Q: What does PBEsol on HSE06 geometries give for an interstitial zirconium atom (Zr_{i}) in silicon-I (charge 0, spin 1, about C3v symmetry, nucleus: Si with 4 Si at 2.31 to 2.47 Å and 1 Zr at 2.53 Å, 2.53 Å from the atom with the most spin, mean of 3 alike) (remark: the ground state is unsure; not fully relaxed; the isotropic part lacks core polarization)?
A: The isotropic HFCC of ²⁹Si is -15.6 MHz and the ²⁹Si anisotropic HFCC A_aniso (A∥ = A_iso + 2A_aniso) is -0.29 MHz.